DFT results

Crystal	Symmetry	Case	Theory	Remark	Vacuum work function [eV]	experiment
BaAg₂Sn₂	I4/mmm, no. 139	(100) slab, 7.2 Å film	r2SCAN+SOC	-	3.72	-
Ti4Nb3Pt2	P-3m1	(10-10) surface, 7.7 Å film	r2SCAN+SOC	-	3.88	-
La₂SnO	-	(001)-oriented film, about 9 Å thick (on the ordered crystal's own axes), with Y for the outermost La	MGGAC	doubtful	3.97	-
RuO2	C2/m	(100) surface, 13.8 Å film	HSE06 hybrid DFT	-	6.03	RuO2 (tetragonal, P42/mnm): work function = 5.2 eV
SrRuPb₂O₆	P2₁/c, no. 14	(001) slab, 12.4 Å film	HSE06 hybrid DFT	-	4.13	-
Ta2PdAl3	P63/mmc	(10-10) surface, 8.9 Å film	r2SCAN meta-GGA	-	4.17	-
Zr₆Al₂P	P6̄2m, no. 189	(101̄0) slab, 6.5 Å film	DFT (PBEsol)	-	3.76	-
MnAsS4	-	neutral As-on-S antisite (next to 1 As and 2 Mn) in a sheet, 36-atom cell	HSE06 hybrid DFT	doubtful	5.66	-
NbPdSi	Pnma, no. 62	(010) slab, 3.7 Å film	HSE12s	-	4.43	-
Zr₂Nb₂CN₃	R3m, no. 160	(112̄0) slab, 6.4 Å film	HSE06 hybrid DFT	-	3.08	-
HfTiSi	Pnma	(010) surface, 9.1 Å film	MGGAC	-	3.93	-
Sc₃IrGa₂Al₃	-	(101̄0)-oriented film, about 12 Å thick (on the ordered crystal's own axes)	r2SCAN meta-GGA	-	3.60	-
Th₂Pd₂In	P4/mbm, no. 127	(100) slab, 11.7 Å film	HSE06 hybrid DFT	-	3.11	-
Pd5Ni	P4/mmm	(110) surface, 5.8 Å film	DFT-LDA	-	5.31	-
NbV4Fe5	P4/mmm	(110) surface, 5.9 Å film	WC	doubtful	4.31	-
V₂Pd₃	Cmcm, no. 63	(001) slab, 8.7 Å film	DFT (PBEsol)	-	4.83	-
VNiGe	Pnma	(010) surface, 7.2 Å film	DFT (PBEsol)	-	4.61	-
Ba₄Mg₅La	P4/mmm, no. 123	(110) slab, 11.8 Å film	r2SCAN meta-GGA	-	2.53	-
V₂WCr₃	Cmmm, no. 65	(100) slab, 6.2 Å film	r2SCAN meta-GGA	-	4.90	-
SrGaP	Pnma, no. 62	(001) slab, 8.7 Å film	r2SCAN+rVV10	doubtful	3.65	-
Au₃In₅Sb	Imm2, no. 44	(010) slab, 13.9 Å film	HSE06 hybrid DFT	-	4.16	-
Pt₂SSe₃	-	Al-for-Pt substitution (next to 6 Se) in a sheet, 1 in 12	HSE06 hybrid DFT	doubtful	6.41	-
HfZrAsP	P-6m2	(11-20) surface, 5.5 Å film	HSE06 hybrid DFT	-	3.98	-
PtPdNi₂	R3̄m, no. 166	(112̄0) slab, 5.3 Å film	DFT (PBEsol)	-	4.99	-
IrRh8	I4/mmm	(001) surface, 5.7 Å film	DFT (PBEsol)	-	5.07	-
AuF₂	Cmce, no. 64	isolated sheet, 2 layers	r2SCAN+D4	doubtful	6.23	-
MoNiP	Pnma, no. 62	(110) slab, 9.2 Å film	r2SCAN meta-GGA	-	4.49	-
CuZn₂Al	I4/mmm, no. 139	(100) slab, 7.5 Å film	DFT-LDA	-	4.68	-
LaZrTe₃	C2/m, no. 12	(001) slab, 9.4 Å film	r2SCAN+SOC	-	4.51	-
NiSi	-	(001)-oriented film, about 11 Å thick, with Hf for the outermost Ni	optB88-vdW	-	4.57	-
Zr₃Al₂	P4₂/mnm, no. 136	(100) slab, 11.4 Å film	DFT-LDA	-	3.86	-
MgRuCoGe	F-43m	(110) surface, 18.8 Å film	HSE06 hybrid DFT	-	4.13	-